Computed values

Formula & Space group & System & Theory & Remark & Result & experimental value \\
\hline
CsSrSb & #129 & - & mBEEF & - & harmonic average of the effective mass of holes over crystal directions 1.205 m₀ & - \\
CuBSeS & #24 & (1,1) superlattice & LDA & doubtful & electron effective mass m* 0.39 m₀ & - \\
UCo2Pt2Sn & #44 & (1,1) superlattice & PBEsol & doubtful & magnetization M 0.06 μB/atom & - \\
HgIn2S4 & #82 & - & PBEsol & - & calculated E_gap 1.07 eV & HgIn2S4 (spinel, Fd-3m): band gap 2.0 eV (300 K, direct, optical) \\
sphalerite ZnSe & - & - & PBEsol+D3(BJ) & - & electron effective mass m* 0.10 m₀ & electron mass 0.17 m_e (cubic) \\
V4C2SnGe & #187 & (1,1) superlattice & PBEsol & - & heat of formation -0.51 eV per atom & - \\
NbSeTe & - & 2D sheet, two monolayers stacked with a 180° twist, selenium over hollow sites & rev-vdW-DF2 & doubtful & work function Φ 5.26 eV & - \\
LaZnAlGaGe & #99 & (2,2) superlattice & PBEsol & - & heat of formation -0.48 eV per atom & - \\